Simulation summary

At the hybrid DFT (HSE06) level, AlScYN₃ (space group Cm) (uniaxially strained by +3% along [010], zero transverse strain) shows a computed band gap of 1.44 eV. At the HSE06@PBE level, Ga₂CaP₂ (space group P6₃/mmc) shows a computed band gap of 0.76 eV. At the DFT (LDA) level, SiGe (space group P6̄m2) (remark: doubtful: the gap is so narrow that the bands may be crossed or inverted) shows a computed band gap of 0.06 eV. As measured, Si0.5Ge0.5 (alloy, amorphous) has an optical gap of 1.43 eV (film, hydrogenated a-Si,Ge:H, about 50 at.% Ge, magnetron sputtered, Tauc plot). According to DFT (LDA), Zn3SSe2 (space group P3m1) (+0.5% uniaxial strain along [1-100]) has a computed band gap of 1.27 eV. At the HSE06@PBE level, Cd₂SSe (space group P3m1) (biaxially strained by -1% in the (0001) plane) shows a computed band gap of 1.42 eV. At the hybrid DFT (HSE06) level, AlIn₇N₈ (space group Pm) (biaxially strained by +1% in the (001) plane) shows a computed band gap of 1.02 eV. At the GLLB-SC level, InGa3Al2N6 (space group Cm) (+1.5% biaxial strain in the (001) plane) shows a computed band gap of 2.81 eV. At the HSE06@PBE level, ZnMgSe₂ (space group P3m1) shows a computed band gap of 2.64 eV. At the HSE06@PBE level, ZrHfS₄ (space group P2₁/m) shows a computed band gap of 2.04 eV. At the DFT-PBEsol level, V₂FeCuO₇ (space group C2) (biaxially strained by +1.6% in the (010) plane) (remark: doubtful: the gap is so narrow that the bands may be crossed or inverted) shows a computed band gap of 0.03 eV. At the DFT-PBEsol level, a freestanding sheet of Ga₄Se₃S (in-plane strain: +0.5%, biaxial) shows a computed band gap of 2.05 eV. At the HSE06@PBE level, SnGeSi2O8 (space group Pm) (+2% biaxial strain in the (010) plane) shows a computed band gap of 3.60 eV. At the DFT (r2SCAN) level, NiPd₄Pt₃Si₈ (space group Pm) (uniaxial strain ε = -1.5% along [100]) shows a computed band gap of 0.00 eV. At the DFT-PBEsol level, Sr2ZrTiO6 (space group I4/m) (+0.5% uniaxial strain along [001]) shows a computed band gap of 2.71 eV. According to HSE06@PBE, Y₂NF₂Br (space group P6̄m2) (pressure: 3 GPa) has a computed band gap of 4.04 eV. At the DFT-PBEsol level, ZnMg₂O₃ (space group P3̄m1) (biaxially strained by -1.2% in the (0001) plane) shows a computed band gap of 3.04 eV.